DFT results

| crystal | space group | functional | volume per atom [Å³/atom] |
|---|---|---|---|
| LiCuGa2S4 | I-4 | r²SCAN | 19.1 |